DFT results

formula; symmetry; system; method; remark; EA [eV]; observed
BN; P-6m2; sheet, 2 layers; PBE0@PBE; doubtful; 0.66; BN (cubic, F-43m): electron affinity = -0.3 eV
HgGeNAs; P3m1; (11-20) slab, 7.7 Å thin film; TPSS; -; 4.18; -
bismuth tellurochloride; P6_3mc; isolated sheet, layer count 3; DFT (r2SCAN); doubtful; 3.89; -
hafnium disulfide; P6_3/mmc; isolated sheet, layer count 2; rev-vdW-DF2; -; 6.10; -